Simulation summary

compound  space group  functional  remark  result
YNi3Cu2  P6/mmm  r2SCAN meta-GGA  -  formation enthalpy -0.3 eV per atom
Mg3Pd2  R-3  r2SCAN meta-GGA  -  density of states at the Fermi level 0.33 per eV per atom
Al9Mn3Sr  C2/m  r2SCAN meta-GGA  -  largest magnetic moment from the spin density integrated over an atomic sphere 2.98 Bohr magnetons
B2Ga2NbTa3  P3m1  r2SCAN meta-GGA  -  mean atomic volume 15 Å³/atom
RhBi  Pnma  r2SCAN meta-GGA  -  color coordinate L* 76; CIELAB a* (+ red, − green) 1; b* (CIELAB color) 3; chroma in the CIE L*a*b* colour space 3
Ga2InMg  P4/mmm  r2SCAN meta-GGA  -  mean Bader basin volume V_Bader of Mg 6.9 Å^3; mean Bader basin volume V_Bader of In 25.6 Å^3; mean Bader basin volume V_Bader of Ga 23.9 Å^3
Hf4Co2Bi5  P2/m  r2SCAN+rVV10  -  bandgap calculated with spin–orbit coupling (SOC) 0.00 eV
BiO3Rb3  P2_13  r2SCAN shifted to the HSE06 gap  -  n(0) 1.81; high-frequency dielectric constant 3.26; n at 589 nm 1.86; Abbe's number 20; direct-transition absorption onset at α = 1 × 10⁴ cm⁻¹ 4.31 eV; theoretical onset energy in excess of the band gap E_g 0.00 eV
platinum cobaltate delafossite  -  r2SCAN+U  -  interband ε_2 averaged over 800–2500 nm 9.0
As2Ca  Pnma  r2SCAN meta-GGA  -  shear modulus G 32.5 GPa; elastic modulus 80.0 GPa; Poisson's coefficient ν 0.23; crystallographic density D_x 4.54 g/cc; bulk modulus (K) 48.4 GPa; A^U 0.20
O5TaW  C2/c  r2SCAN+U shifted to the HSE06 gap  -  n(0) 2.45; high-frequency dielectric constant 6.00; n at 589 nm 2.62; long-wavelength Δn 0.439; birefringence value (Δn) at λ = 589 nm 0.567; direct-transition absorption onset at α = 1 × 10⁴ cm⁻¹ 2.82 eV
BaSrCuGe  R3m  r2SCAN+rVV10  -  unscreened plasma energy of the conduction electrons 2.63 eV; smallest principal Drude plasma energy ħω_p 1.40 eV; lowest plasmon energy 9.26 eV; α_s (opaque sample) 54 %; luminous transmittance T_lum for a 10 nm thin film 45 %; width of the hyperbolic frequency range 0.00 eV
CaGeNi  P4/nmm  r2SCAN meta-GGA  -  interband ε_2 averaged over 800–2500 nm 17
AlO4Rh  I4_1md  r2SCAN meta-GGA  -  net magnetization 0.0 μB per atom
CrIrNiRh  Pmm2  r2SCAN meta-GGA  -  saturation magnetisation μ_0M_s 0.13 T; Fermi-level spin polarization 57 %
C11H11ClN2O2S  P-1  r2SCAN+rVV10 shifted to the HSE06 gap  -  n(589 nm) at 46° from the a axis 1.61; n(589 nm) at 47° from the b axis 1.93; index of refraction at 589 nm for light polarized 42° from the c-axis 2.07
AuCaSr2  Cmcm  r2SCAN meta-GGA  -  first-neighbor distance r(Ca–Au) 3.00 angstrom; first-neighbor distance r(Sr–Au) 3.28 angstrom
CaCoGe2  Cmcm  r2SCAN meta-GGA  metallic, and in good metals electrons carry most of the heat  bulk modulus divided by modulus of rigidity 1.77; longitudinal speed of sound 4.89 km/s; v_t 2.77 km/s; Debye sound velocity v_D 3.08 km/s; characteristic Debye temperature Θ 353 K; glass limit of κ_lat 0.86 W/(m K)
F11In2Zr  Ibam  r2SCAN meta-GGA  -  mean atomic volume 14 Å³/atom
Se3UV  Pnma  r2SCAN meta-GGA  -  occupation n_6d per U atom 2.3; occupation n_5f per U atom 3.0; VBM-referenced center of mass of the occupied U 5f partial DOS -0.92 eV; occupation n_3d per V atom 3.8; VBM-referenced center of mass of the occupied V 3d partial DOS -1.51 eV; occupation n_4p per Se atom 4.5
Pd6TiZn5  P2/m  r2SCAN meta-GGA  -  single-crystal elastic constant C46 19.2 GPa
InLa5Mg2  I4/mmm  r2SCAN meta-GGA  -  mean atomic volume 33 Å³/atom
CoNi3Pd  P21/m  r2SCAN meta-GGA  -  Ni–Ni nearest-neighbor distance 2.38 angstrom; first-neighbor distance r(Co–Ni) 2.40 angstrom; Pd–Pd nearest-neighbor distance 2.55 angstrom
Au2La6S  P2_1/c  r2SCAN meta-GGA  -  occupation n_3p per S atom 4.4; centroid of the occupied S 3p PDOS (E_F = 0) -4.54 eV